Q: What does r2SCAN give for hexagonal ZrRe2 (space group P63/mmc)?
A: The lowest plasmon energy is 21.69 eV and the width of the hyperbolic region is 0.00 eV.